formula, symmetry, system, functional, remark, result, measured
Bi₄Se₄I₃Br, Pm, -, rev-vdW-DF2, -, E_f -0.6 eV/atom, -
NaCO2, P21/c, "(001) surface, 20.8 Å film", r2SCAN meta-GGA, -, surface formation energy 1.9 J m⁻², -
Ag₂IBr(1 0 0), P4/nmm, 6.4 Å film, HSE06@PBE, -, ionisation energy 6.1 eV, -
In2SeS, Pm, "sheet, 1 layer", PET-MAD-S 1.6+D3(BJ) (machine-learned potential), -, cleavage energy Ecl 0.3 J m⁻², -
ZrSn₂SSe₅, P3m1, "Bi_Sn defect (site 2 of 2), 1 in 8", r2SCAN+rVV10, doubtful: it includes the strain energy of another functional's geometry, substitutional energy 1.0 eV, -
silicon dioxide(1 0 0), Pna2₁, 10.2 Å film, DFT (PBEsol), -, CBM depth below vacuum 4.6 eV, SiO2 (phase not stated): electron affinity 0.9 eV
GaAlO₃, P-1, "Cd_Al defect, 1 in 6", MACE-MPA-0+D3(BJ) (machine-learned potential), -, substitutional energy 6.6 eV, -
3R-molybdenum(IV) sulfide, R3m, -, non-SCC DFTB+LJ (tight binding), -, CBM effective mass 0.89 m₀, "MoS2 (P63/mmc): electron mass 0.85 m_e (approximate, electron-doped surface layer, density of order 1e13 cm-2, ARPES)"
W₂Mo₂S₃Se₅, P3m1, "neutral V_Se defect (site 1 of 5), 36-atom cell, from the pure elements", r2SCAN+SOC, doubtful: it includes the strain energy of another functional's geometry, E_f 3.0 eV, -
Cd₈S₇Se, Cmmm, -, r2SCAN meta-GGA, -, theoretical maximum gap around the Fermi energy 0.437 eV; theoretical E_LUMO − E_HOMO 0.437 eV, -
Ga₃AlP₂As₂, R3m, -, WC, -, theoretical maximum gap around the Fermi energy 0.906 eV; theoretical E_LUMO − E_HOMO 0.906 eV, -
InAlO3, R32, -, DFT (PBE), -, average volume per atom 11 Å³ per atom, -
RuNiGaAl, P4mm, "(110) surface, 8.4 Å film", DFT (PBEsol), -, vacuum work function 4.9 eV, -
Cu₂InAl₃(1 1 0), Fmm2, 8.6 Å film, DFT (PBE), -, vacuum work function 4.0 eV, -
W₂S₃Se, P3m1, "neutral V_W defect (next to 6 S), under +1% of biaxial strain in the (0001) plane, 24-atom cell, from the pure elements", PBE+D3(BJ), -, E_f 6.3 eV, -
Sn₃Ge₂Si, P3m1, -, DFT (PBEsol), -, average volume per atom 28 Å³ per atom, -
HfSi3O8, C2/m, "neutral Si vacancy (site 2 of 2), 24-atom cell", DFT (PBE), doubtful, M_tot per cell 3.973 μB; largest single-site spin moment (m_max) 0.299 μB, -
Al₄P₂AsSb, Cm, -, DFT (PBE), -, unit cell dimension a 13.48 Å; b-axis lattice constant 4.059 Å; c 7.027 Å; mass density 3.216 g/cm3; avg. NN distance rNN 2.437 Å; angle between the a and c axes of the conventional cell 100.0 deg, -
zirconium disilicide, C2/c, "Y_Zr defect, 1 in 10", r2SCAN meta-GGA, -, unit cell dimension a 3.704 Å; b-axis lattice constant 15.04 Å; c 3.670 Å; mean dopant–neighbour distance over the 10 closest atoms 2.876 Å; change in average atomic volume 1.645 %, -
Hg₃Zn₃Se₅Te, P3m1, "neutral V_Hg defect (next to 1 Se and 3 Te), 36-atom cell", DFT (PBE), -, theoretical E_LUMO − E_HOMO 0.000 eV, -
NiFe, -, "thin (110)-oriented layer, about 9 Å thick ({100} on the underlying cubic axes), with Mn for the outermost Fe", DFT (PBE), -, vacuum work function 4.3 eV, -
InAl₂N₃, Cmc2₁, "Ge_In defect, 1 in 6", DFT (PBE), -, unit cell dimension a 9.790 Å; b-axis lattice constant 5.636 Å; c 5.247 Å; mean dopant–neighbour distance over the 4 closest atoms 1.983 Å; change in average atomic volume -0.770 %, -
CoNiGeSi, Pmm2, "(110) surface, 9.0 Å film", DFT (PBE), -, surface formation energy 1.0 J m⁻², -
Hf₄NbN₅, R-3m, "Ta_Hf defect (site 1 of 2), 25% Ta", AM05, -, DOS within ~0.4 eV of EF 0.313 states/eV per atom, -